Calculated properties

| formula | space group | functional | remark | result |
|---|---|---|---|---|
| cubic TaMnIrAl | F$\bar{4}$3m | optPBE-vdW | - | v$_{L}$ (polycrystal) 5.455 km/s; v$_{t}$ (polycrystal) 3.011 km/s; Debye temperature from elastic constants 410.7 K |
| rhombohedral SrAu$_{2}$Sn | R$\bar{3}$m | SevenNet-0 (machine-learned potential) | without LO-TO splitting | ω$_{max}$(Γ) 100 cm^-1 |